| Compound | Case | Functional | Remark | Result |
|---|---|---|---|---|
| clean Si(111)-2×2 with adatoms | reaction Ga(CH3)3(g) → Ga(CH3)2* + CH3* (dissociative adsorption; Ga(CH3)2 goes to the Si rest atom and CH3 to the Si adatom) at an adatom and the nearest rest atom (bare Si and bare Si), periodic cell with a 1.54 nm² cross section | rev-vdW-DF2//r2SCAN+rVV10 | r2SCAN+rVV10 missed its lab check on barriers | forward barrier from the adsorbed state 0.19 eV; ETS relative to the separated reactants -0.79 eV; reverse barrier 1.54 eV |
| amorphous SiO2 with a surface OH concentration of 4.1 × 10¹⁴ cm⁻² | etch step (*O)2SiF2 + H2O(g) → (*O)SiF2(OH) + *OH (H2O breaking the Si-O back bond; once the site has reacted with 1 HF), reactant-state bonds at one Si centre: r(Si–F) = 1.57/1.57 Å, r(Si–O) = 1.61/1.61 Å, cell area = 1.45 nm² | HSE06-D3(BJ)//r2SCAN+rVV10 | r2SCAN+rVV10 missed its lab check on barriers; a higher saddle may lie on the way; one patch of a glass that a learned potential made; one site of one small amorphous model; the surface is metastable, as it has a lower form | activation energy Ea, referenced to the adsorbed state 1.66 eV; TS energy relative to separated reactants 0.91 eV; reverse barrier 1.28 eV |